Simulation summary

Compound; Space group; System; Method; Nearest I–Mo separation [Å]; I–vacancy distance (vacancy on the nearest ideal Mo site) [Å]
molybdenum (Mo); Im-3m, cubic; iodine at an interstitial site (I_i), lowest-energy site, I coordinated by 9 Mo, host Mo pushed off lattice sites; r²SCAN; 2.35; 1.11